DFT results

- cubic CrSe2 (#205): MACE-MPA-0 (machine-learned potential) (remark: doubtful: it includes the strain energy of another functional's geometry) total energy relative to the octahedrally coordinated 1T polytype 52.97 meV/atom
- hexagonal SnSe2 (#194): MACE-MPA-0 (machine-learned potential) (remark: doubtful: it includes the strain energy of another functional's geometry) total energy relative to the octahedrally coordinated 1T polytype 223.9 meV/atom